Simulation summary

| compound | symmetry | system | functional | result |
|---|---|---|---|---|
| hexagonal Al1 C4 Ta1 Ti6 | No. 187 | neutral Ti-site vacancy (V_{Ti}) (site 3 of 3), supercell size: 48 atoms | HSE12s | electronic DOS in a window of about ±0.4 eV centered on the Fermi energy 0.387 states/eV per atom |
| TiAl3 | I4/mmm | La substituting for Ti (site 2 of 2), 25% La | vdW-DF3-opt1 | electronic DOS in a window of about ±0.4 eV centered on the Fermi energy 0.439 states/eV per atom |
| orthorhombic Pt3 Sb2 Zn1 | No. 63 | - | vdW-DF2 | electronic DOS in a window of about ±0.4 eV centered on the Fermi energy 0.471 states/eV per atom |
| orthorhombic In3 Pd13 | No. 38 | Cd-on-In substitution (Cd_{In}) (next to 1 In and 11 Pd), 1/6 substitution | r2SCAN meta-GGA | electronic DOS in a window of about ±0.4 eV centered on the Fermi energy 0.784 states/eV per atom |
| CuAl2-type iron digermanide | - | Zn-on-Ge substitution (Zn_{Ge}), 1/16 substitution | DFT (PBEsol) | electronic DOS in a window of about ±0.4 eV centered on the Fermi energy 0.519 states/eV per atom; spin polarization near EF -28.11 %; net spin magnetisation per cell 8.97 Bohr magnetons; maximum local spin moment 1.256 Bohr magnetons |
| Cu3Au-type ScIr3 | - | - | r2SCAN meta-GGA | electronic DOS in a window of about ±0.4 eV centered on the Fermi energy 0.874 states/eV per atom |
| tetragonal Au1 Pd12 Sn3 | No. 123 | neutral Sn-site vacancy (V_{Sn}) (site 1 of 2), supercell size: 32 atoms | r2SCAN meta-GGA | electronic DOS in a window of about ±0.4 eV centered on the Fermi energy 0.799 states/eV per atom |
| CoFe | P-6m2 | Al substituting for Fe, 1 in 18 | r2SCAN meta-GGA | electronic DOS in a window of about ±0.4 eV centered on the Fermi energy 0.996 states/eV per atom; spin polarization near EF -71.36 %; maximum local spin moment 2.866 Bohr magnetons |
| tetragonal In3 Mg1 Pd4 | No. 139 | Al-on-Mg substitution (Al_{Mg}), 1/4 substitution | r2SCAN meta-GGA | electronic DOS in a window of about ±0.4 eV centered on the Fermi energy 0.315 states/eV per atom |
| rhombohedral Ge1 Sc8 Se4 Sn3 | No. 166 | - | DFT (PBEsol) | electronic DOS in a window of about ±0.4 eV centered on the Fermi energy 0.430 states/eV per atom; energy of mixing ΔE_mix (reference states: Sc2GeSe and Sc2SnSe, both in space group R-3m) 16.04 meV/atom |
| tetragonal Ga1 Pt6 Ti1 | No. 123 | neutral He interstitial defect (He_{i}), supercell size: 32 atoms | DFT (PBEsol) | electronic DOS in a window of about ±0.4 eV centered on the Fermi energy 0.458 states/eV per atom |
| hexagonal Ca1 P1 Pt1 | No. 187 | Ag-on-Pt substitution (Ag_{Pt}), 25% Ag substitution | HSE06 hybrid DFT | electronic DOS in a window of about ±0.4 eV centered on the Fermi energy 0.233 states/eV per atom |